First-principles data

When the Ga_Nb defect in NbC in Fm3̄m is calculated with r2SCAN (remark: not checked against measurements), the defect formation energy of dissolved Ga, chemical potentials fixed by bulk Ga and bulk Nb is 3.99 eV.